Computed values

Compound & Symmetry & Case & Method & Remark & e²qQ/h (⁹¹Zr) [MHz] \\
\hline
monoclinic ZrO2 & P21/c & Cl on O's site next to Mg on Zr's site, charge -2, spin 1/2, on the O site with 3 Zr at a mean 2.09 Å, about C1 symmetry, nucleus: Zr with 7 O at 2.05 to 2.29 Å, 3.29 Å from the atom with the most spin & PBEsol on HSE06 geometries & not checked against measurements & -20.1 \\